Computed values

SrZn2As2 in P-3m1
functional: r2SCAN+rVV10
computed smallest direct gap: 0.73 eV